First-principles data

## VScSr2O6 (Fm-3m, #225)
r2SCAN shifted to the HSE06 gap results
direct absorption at 589 nm: 0.00 per μm
efficiency of an ideal solar cell 0.5 μm thick by direct absorption: 4.5 %

## GaKAs2O7 (P-1, #2)
DFT (r2SCAN) results
formation energy: -1.7 eV/atom

## CsLiPu2F8 (P2/m)
DFT (r2SCAN) results
magnetisation: 0.57 T

## NpLiNa2I6 (R3, #146)
r2SCAN+rVV10 results
sizes of spin moments (with spin-orbit coupling, Np): 3.72 μB
net spin moment (with spin-orbit coupling): 3.89 μB per formula unit

## Fe(PO4)F (C2/c)
r2SCAN+U results
bulk modulus: 29 GPa

## Ir2Sc7Te2 (Imm2, #44)
DFT (r2SCAN) results
states at the Fermi level: 0.57 per eV per atom

## AlAg3Mg (P21/c, #14)
DFT (r2SCAN) results
plasma frequency: 5.88 eV
rms Fermi velocity: 8.84 ×10⁵ m/s
resistivity times mean free path: 13.4 ×10⁻¹⁶ Ω m²
lowest plasma frequency: 5.33 eV
highest plasma frequency: 6.32 eV
resistivity times mean free path along best axis: 12.2 ×10⁻¹⁶ Ω m²

## MgCd5P2Cl6 (P-3m1)
r2SCAN+rVV10 results
hole mass (in the ab plane): 13 m_e

## Te3Br (P-1, #2)
r2SCAN+rVV10 results
mean Bader charge (Te): 0.18 e
mean Bader charge (Br): -0.54 e

## MgLa2Ca (Immm, #71)
DFT (r2SCAN) results
interband ε2 (3 eV): 6.6
interband ε2 (5 eV): 2.9

## MnH3C7O3 (P-1, #2)
r2SCAN+rVV10 results
nearest neighbours (H–C): 1.08 Å
nearest neighbours (C–O): 1.15 Å
nearest neighbours (C–C): 1.42 Å
nearest neighbours (Mn–C): 1.76 Å

## InK3O3 (P-1, #2)
r2SCAN shifted to the HSE06 gap results
onset of direct absorption at 1 per μm: 3.45 eV
computed onset above band gap: 0.05 eV
onset of direct absorption at 10 per μm: 3.99 eV
direct absorption at 589 nm: 0.00 per μm
efficiency of an ideal solar cell 0.5 μm thick by direct absorption: 1.4 %